DFT results

LDA gives SrCa5HfO8 (Immm) (remark: doubtful: it includes the strain energy of another functional's geometry) a mixing enthalpy with respect to Fm-3m Sr6HfO8 and Fm-3m Ca6HfO8 of 14.91 meV/atom.